According to PET-OMat-S (machine-learned potential), Sn6BiAs (R3m) has a formation energy from the elements of 0.05 eV/atom.
At the SCAN level, Ge7SiC4 (P3m1) shows a formation energy from the elements of 0.61 eV/atom.
At the MACE-MPA-0 (machine-learned potential) level, Zr2NbNi4Si4 (Imm2) shows a formation energy from the elements of -0.81 eV/atom.
At the r2SCAN level, MgGeF6 (P-31c) shows a formation energy from the elements of -3.14 eV/atom.
At the r2SCAN level, C18H10F2N2S4 (P-1) (remark: doubtful: it includes the strain energy of another functional's geometry) shows a formation energy from the elements of -0.10 eV/atom.
At the r2SCAN level, Hf3Si (Cmcm) shows a formation energy from the elements of -0.28 eV/atom.
According to HSE06, RbGeCl3 (Amm2) has a formation energy from the elements of -1.33 eV/atom.
At the r2SCAN level, Lu2Fe17 (R-3m) (remark: doubtful: it includes the strain energy of another functional's geometry) shows a formation energy from the elements of 0.06 eV/atom.
According to HSE06, SrCaMgH6 (P3m1) has a formation energy from the elements of -0.45 eV/atom.
According to PET-OMat-S (machine-learned potential), TaMnPt6 (P4/mmm) has a formation energy from the elements of -0.59 eV/atom.
At the PBEsol level, InTlH6 (Fm-3m) shows a formation energy from the elements of 0.40 eV/atom.
According to MS-B86bl, TaRe3S5Te3 (Pm) (remark: doubtful: it includes the strain energy of another functional's geometry) has a formation energy from the elements of -0.30 eV/atom.
According to HSE06, Li2RaSiSe4 (I-42m) has a formation energy from the elements of -1.35 eV/atom.
At the r2SCAN level, SrEu4Mg (P4/mmm) shows a formation energy from the elements of -0.05 eV/atom.
At the PBEsol level, LiHg2InS4 (Pmn21) shows a formation energy from the elements of -0.58 eV/atom.
According to PBEsol, BaHfPd2Sb2 (P-3m1) has a formation energy from the elements of -0.88 eV/atom.
At the mBEEF level, GePb8C3 (P3m1) shows a formation energy from the elements of 0.79 eV/atom.
At the r2SCAN level, Ni5Ge (C2/m) shows a formation energy from the elements of -0.13 eV/atom.
At the HSE06 level, Y5AgSe8 (I-4) shows a formation energy from the elements of -1.90 eV/atom.
According to SevenNet-l3i5 (machine-learned potential), monoclinic Nb6C5 has a formation energy from the elements of -0.58 eV/atom.
According to r2SCAN, La6InSe8 (Fm-3m) has a formation energy from the elements of -2.04 eV/atom.
At the r2SCAN level, Ru8Si (I4/mmm) shows a formation energy from the elements of 0.01 eV/atom.
At the r2SCAN level, Ti3Fe2Ag (P4/mmm) shows a formation energy from the elements of -0.11 eV/atom.
At the SOGGA11 level, Cs4RbAgO2Se (P4/mmm) shows a formation energy from the elements of -0.55 eV/atom.